Calculated properties

compound; space group; system; theory; remark; result; expt.
rhombohedral CsSrCaO₆Br; R3; -; DFT (PBEsol); doubtful; harmonic average of the effective mass of holes over crystal directions 3.563 m0; -
rhombohedral dibismuth tritelluride; R-3m; +1.6% uniaxial deformation along [0001]; rVV10; -; "harmonic average of the effective mass of holes over crystal directions 0.107 m0; energy difference ΔE with respect to the unstrained lattice 0.812 meV per atom; tension-positive uniaxial stress 0.446 GPa"; unstrained Bi2Te3 (R-3m): hole mass = 0.21 m_e (300 K)